When lithium thallium rhodium fluoride (Li2TlRhF6) (C2/c, #15) is calculated with r2SCAN, the average volume per atom is 13 Å³/atom. When Pt5HgP (P4/mmm) is calculated with r2SCAN, the average volume per atom is 16 Å³/atom.